First-principles data

| Compound | Symmetry | System | Functional | Result |
|---|---|---|---|---|
| BaSrAu4Sn4 | P4mm | - | LDA+U+SOC | theoretical bandgap energy 0.0 eV |
| CuCNSe | P63mc | - | SevenNet-0 (machine-learned potential) | enthalpy of formation 0.2 eV atom⁻¹ |
| Na2ZnSiTe4 | I-4, no. 82 | at 2 GPa | rev-vdW-DF2+U | theoretical direct band gap 1.565 eV |
| In2AlGa3Se6 | P-1 | P-1 order with 40% unlike pairs | rev-vdW-DF2 | crystallographic density Dx 4.909 g/cc; ⟨dNN⟩ 2.510 angstrom; unit-cell edge length a 7.744 angstrom; lattice constant b 8.589 angstrom; lattice constant c 10.79 angstrom |